Computed values

## TaAl5 (space group R32, No. 155)
MACE-MPA-0 (machine-learned potential) results
atomic volume: 16 A^3/atom

## Ge8H24N6NiO4 (space group P-1)
LDA+U results
atomic volume: 11 A^3/atom

## PtPd2Tl (space group P4/mmm, No. 123)
HSE results
electronic density of states near the Fermi level (within about 0.2 eV): 0.475 states/eV per atom
Fermi-surface average of vF: 5.828 10⁵ m/s

## Ta2WN3 (space group P3, No. 143)
r2SCAN+rVV10 results
electronic density of states near the Fermi level (within about 0.4 eV): 0.399 states/eV per atom

## Sr2Cu3O5 (space group Cmmm, No. 65)
GGA-PBEsol results
atomic volume: 13 A^3/atom

## BaPb2Te3 (space group P-3m1, No. 164), (0001) plane strained biaxially by +1%
DD-r2SCANH results
calculated electronic band gap: 1.8 eV

## Zn2ScPd3 (space group P4/mmm)
GGA-PBEsol results
atomic volume: 15 A^3/atom

## Ti3Sn (space group Pm-3m, No. 221), (001) plane strained biaxially by -0.8%
r2SCAN+SOC results
remark: doubtful: the average over energy may be far from the value at the Fermi level itself, and can even change the other way
electronic density of states near the Fermi level (within about 0.2 eV): 1.216 states/eV per atom